formula	space group	functional	magnetization M [μB per atom]
Co2Ir	I4/mmm, No. 139	DFT (PBEsol)	0.00